Computed values

When orthorhombic MnGe2O5 (Pnma) (temperature: 300) is calculated with Boltzmann equation in r2SCAN, the average frequency-normalised phonon broadening at room temperature at the r2SCAN level is 2.4 % and the fractional contribution of intermode tunnelling to κ_ph at room temperature from the phonon Boltzmann equation in r2SCAN is 8.85 %.

We ran Boltzmann equation in r2SCAN on hexagonal Pt3K4S5 (P6_3/mcm) (temperature: 300) and found that its average frequency-normalised phonon broadening at room temperature at the r2SCAN level is 2.8 % and its off-diagonal share of κ_lat at room temperature with the r2SCAN meta-GGA is 19 %.

When Pb2AlTaO6 (Fm-3m) (temperature: 300) is calculated with Boltzmann equation in r2SCAN, the average frequency-normalised phonon broadening at room temperature at the r2SCAN level is 11.2 %.

We ran Boltzmann equation in r2SCAN on monoclinic Sc2Ga3O7H2 (P2/m) (temperature: 300) and found that its average frequency-normalised phonon broadening at room temperature at the r2SCAN level is 90.7 %.

When tetragonal Bi4Sn2Au2Pt4Ni4Y5Lu5Sb4 (I-4) (temperature: 300) is calculated with Boltzmann equation in r2SCAN, the average frequency-normalised phonon broadening at room temperature at the r2SCAN level is 0.9 % and the fractional contribution of intermode tunnelling to κ_ph at room temperature from the phonon Boltzmann equation in r2SCAN is 11.00 %.

We ran Boltzmann equation in r2SCAN on rhombohedral WZnN2 (R3m) (temperature: 300) and found that its average frequency-normalised phonon broadening at room temperature at the r2SCAN level is 1.4 % and its fractional contribution of intermode tunnelling to κ_ph at room temperature from the phonon Boltzmann equation in r2SCAN is 1.07 %.

When monoclinic Cu3GeO4 (C2/m) (temperature: 300) is calculated with Boltzmann equation in r2SCAN, the average frequency-normalised phonon broadening at room temperature at the r2SCAN level is 1.1 % and the fractional contribution of intermode tunnelling to κ_ph at room temperature from the phonon Boltzmann equation in r2SCAN is 1.00 %.

We ran Boltzmann equation in r2SCAN on monoclinic CuB3SeS3 (C2/m) (temperature: 300) and found that its average frequency-normalised phonon broadening at room temperature at the r2SCAN level is 2.5 % and its fractional contribution of intermode tunnelling to κ_ph at room temperature from the phonon Boltzmann equation in r2SCAN is 5.28 %.